According to r2SCAN+rVV10//rev-vdW-DF2, the reaction Ni(iPr-amd)2* → Ni(CH3CH(CH2)NC(CH3)NCH(CH3)CH3)(iPr-amd)* + H* on Al/Ni-terminated NiAl(110) precovered with 0.6 iPr-amd per nm² (1.64 nm² cell, iPr-amd: N,N'-diisopropylacetamidinate) (remark: the same calculation in rev-vdW-DF2 missed its lab check on clean surfaces' barriers; the clean surface was searched harder than the layer) has an energy of the transition state less that on the clean surface, both relative to the gas of 0.44 eV.
According to optB88-vdW//r2SCAN+rVV10, the reaction MoO2Cl2 → MoO2Cl* + Cl* at a full inhibitor layer of butylphosphonic acid (bound by BuPO3H2 → PC4H10O3* + ½ H2; 5.9 per nm²) on bare molybdenum(110) (slab cell with a surface area of 1.54 nm²) (remark: not checked against measurements; from a constrained structure, not a true saddle; its electronic state is in doubt; the inhibitors move aside, over an unknown barrier) has a transition-state energy (relative to the separated reactants) of 5.15 eV.
At the DFT (LDA) level, wurtzite-type Al₀.₈₃Sc₀.₁₇N with indium substituted on 16.7% of the cation sites (zero stress, one Al₃₂Sc₈In₈N₄₈ special quasirandom structure (SQS)) shows a longitudinal sound speed along c at open circuit of 8.49 km/s.
At the r2SCAN+rVV10 level, one H2O molecule in organosilicate glass (SiCOH) with CH2 as a quarter of its bridges (modelled as Si32C16O48H32) (at one cell's bottleneck, in a ring of 9 Si, 1 C and 8 O atoms, centred 2.16 Å from the nearest atom of the undisturbed glass, closest contact H to O 1.68 Å) (remark: not checked against measurements; the glass is a bond-switching model) shows a barrier to permeation (highest point of the easiest path through the glass, relative to the free gas) of 0.30 eV, a barrier to diffusion (highest point of the easiest path through the glass, relative to the lowest site) of 0.85 eV and a zero-point correction to the barrier to permeation of 0.13 eV.
According to BEEF-vdW + harmonic transition-state theory on rescaled rev-vdW-DF2 geometries and vibrations, inward diffusion of H at the Pd(100) surface (1.6 H atoms/nm², from its most stable site on the surface to that up to 2.15 Å deep, no tunneling) has a log10 of the rate constant in s⁻¹ (200 °C) of 9.7, a log10 of the rate constant in s⁻¹ (300 °C) of 10.2 and a log10 of the rate constant in s⁻¹ (400 °C) of 10.6.
At the r2SCAN+rVV10 level, an N atom (in C2H6N; bonded to 2 C, and to In of the surface) of the adsorbed product of the step SiMe3(NMe2) → SiMe3* + NMe2* on bare InP(110) (coverage 0.68 per nm²) (remark: the product may have lower forms) shows a shortest bond length N-C of 1.44 Å, a longest bond length N-C of 1.45 Å, a bond length N-In (to the surface) of 2.08 Å and a height above the adsorbate-free surface's top heavy atom of 1.8 Å.
At the DFT-HSE06 level, the Mo_Ge defect in α-GeSe (remark: this charge state isn't settled) shows a distance from the Mo atom to its nearest neighbour, Se (charge +1) of 2.54 Å, a displacement of the Mo atom from the lattice site (charge +1) of 0.81 Å, a distance from the Mo atom to its nearest neighbour, Se (charge 0) of 2.58 Å, a displacement of the Mo atom from the lattice site (charge 0) of 0.93 Å, a distance from the Mo atom to its nearest neighbour, Ge (charge -1) of 2.50 Å and a displacement of the Mo atom from the lattice site (charge -1) of 0.96 Å.
According to r2SCAN+rVV10, a shorted capacitor of tetragonal (P4mm) PbZr0.5Ti0.5O3 (001) between Ag(001) electrodes (17 cation planes thick, ending in PbO, ordered alloy, fcc Ag strained to fit the film, single domain) (remark: not checked against measurements; an interface reacted) has an out-of-plane electric field in the film (negative if it opposes the polarization) of -0.9 MV/cm.
According to HSE06 on r2SCAN+rVV10 geometries, Y-doped tetragonal (P42/nmc) ZrO₂ with Y on 18.8% of cation sites and compensating vacancies on 4.69% of O sites (zero stress, one Zr₂₆Y₆O₆₁ special quasirandom structure (SQS)) (remark: not checked against measurements; the polar phase is strongly distorted; a more distorted form of the stress-free polar phase is lower; nearer to cubic than to tetragonal) has a highest filled level relative to the polar Pca21 phase's (aligned at the anions) of 0.00 eV and a lowest empty level relative to the polar Pca21 phase's (aligned at the anions) of 0.42 eV.
At the HISS level, an interstitial N2 molecule in amorphous In-Ga-Zn oxide (In:Ga:Zn = 2:1:3) (at a site beside a void where it rests at charge 0 as an N2 molecule, with N bonded to Zn at 2.24 Å, Zn at 2.46 Å, and N bonded to no metal, Fermi level at the conduction band minimum, against N2 gas) (remark: a learned potential made the glass; not checked against measurements; without dispersion; one site in one model) shows a formation energy (charge 0) of 1.88 eV.
According to PBEsol on HSE06 geometries, B on Si's site next to F on O's site in α-quartz SiO2 [P3221] (charge -1, spin 1/2, about C1 symmetry, nucleus: O with 2 Si at 1.61 Å, 3.62 Å from the atom with the most spin) (remark: this charge is never the stable one) has an isotropic ¹⁷O hyperfine coupling a of -5.94 MHz, an axial ¹⁷O hyperfine coupling b (A∥ = a + 2b) of -0.60 MHz, a quadrupole coupling eQVzz/h of ¹⁷O of -5.18 MHz and a net spin on the atom (in its Voronoi cell) of 0.012 electrons.
According to r2SCAN + one-dimensional multiphonon theory with HSE06 coupling, the Re_Zr defect in baddeleyite (O₂Zr) (net magnetization 1 μB (q = +2), 2 μB (q = +1)) (remark: other routes probably dominate; such values missed their lab check badly, and real capture can be far faster) has a direct multiphonon capture cross-section at 300 K (electron capture at charge +2) of 1.4e-22 cm².